Ruddlesden-Popper Sr3Fe2O7 / r2SCAN+U / heat of formation -2.40 eV atom⁻¹
ScGaS3 (P31c) / r2SCAN+rVV10 / heat of formation -1.49 eV atom⁻¹
ZnGaAlTiN4 (Pc) / r²SCAN / heat of formation -1.08 eV atom⁻¹
CuNbSe2 (Pbca) / r2SCAN+rVV10 / heat of formation -0.73 eV atom⁻¹
Co5Al3 (Cmmm) / r²SCAN / heat of formation -0.38 eV atom⁻¹
RuP (Pnma), no spin / r²SCAN / heat of formation -0.62 eV atom⁻¹
Sc9Hf11C4N16 (C2/m) / r²SCAN / heat of formation -1.92 eV atom⁻¹
Y2RuSi (Amm2) / r²SCAN / heat of formation -0.66 eV atom⁻¹
Ba2Zr2Al7Pb (P-3m1) / r²SCAN / heat of formation -0.40 eV atom⁻¹
Cs3Ir4P4 (I4/mmm) / r2SCAN+rVV10 / heat of formation -0.69 eV atom⁻¹
Er2RhSi3 (Fmmm) / r2SCAN+rVV10 / heat of formation -0.99 eV atom⁻¹
Ca2Mg9Rh4 (I4/mmm) / r²SCAN / heat of formation -0.35 eV atom⁻¹